Simulation summary

ZrSe2O6 (space group P-3m1), +3% equibiaxial strain in (0001)
functional: rev-vdW-DF2
directional harmonic mean hole mass ⟨1/mh*⟩⁻¹: 2.111 m0
strain energy Es: 14.79 meV/atom
mean in-plane stress (negative in compression): 5.070 GPa

La2YIn3S6 (space group C2/m), +2.25% equibiaxial strain in (010)
functional: mBJ
directional harmonic mean hole mass ⟨1/mh*⟩⁻¹: 0.471 m0

KScSSe (space group R3m)
functional: PBEsol
directional harmonic mean hole mass ⟨1/mh*⟩⁻¹: 0.413 m0
Hill-averaged shear modulus GH: 30.88 GPa
Young's modulus E in the Hill approximation: 76.51 GPa
elastic stiffness constant C11: 95.00 GPa
elastic stiffness constant C12: 26.35 GPa

CaB2Te4 (space group I4/m)
functional: PBEsol
remark: doubtful: the gap is so narrow that the bands may be inverted
directional harmonic mean hole mass ⟨1/mh*⟩⁻¹: 0.510 m0

Ag2AlGaTe4 (space group Pc)
functional: GAM
directional harmonic mean hole mass ⟨1/mh*⟩⁻¹: 0.187 m0

C18H14O2S2 (space group P-1), at 2 GPa
functional: r2SCAN+D3(BJ)-ATM
directional harmonic mean hole mass ⟨1/mh*⟩⁻¹: 1.341 m0

SnC2N4 (space group Pn-3m)
functional: r²SCAN
remark: doubtful
directional harmonic mean hole mass ⟨1/mh*⟩⁻¹: 1.909 m0

Pb4H6Cl10Si4 (space group P-1), -3.6% uniaxial strain along [100], other dimensions held
functional: rVV10
remark: doubtful
directional harmonic mean hole mass ⟨1/mh*⟩⁻¹: 3.945 m0

C6H6N2O4S (space group Cc), under +2.25% shear between [001] and [010]
functional: rVV10
remark: doubtful: the cell isn't fully relaxed
directional harmonic mean hole mass ⟨1/mh*⟩⁻¹: 3.034 m0
strain energy Es: 0.071 meV/atom
shear stress τ: 0.070 GPa

ZnMg2S2Se (space group C2)
functional: PBEsol
directional harmonic mean hole mass ⟨1/mh*⟩⁻¹: 0.426 m0
Hill-averaged shear modulus GH: 39.82 GPa
Young's modulus E in the Hill approximation: 100.8 GPa
Poisson's ratio νH in the Hill approximation: 0.265
isotropic aggregate VP: 5.696 km s⁻¹

In3PAs2 (space group Pm), Pm ordered phase, 44% dissimilar pairs
functional: r²SCAN
directional harmonic mean hole mass ⟨1/mh*⟩⁻¹: 0.079 m0

Ca4HgTe4S (space group Immm)
functional: PBEsol
remark: doubtful: the gap is so narrow that the bands may be inverted
directional harmonic mean hole mass ⟨1/mh*⟩⁻¹: 0.327 m0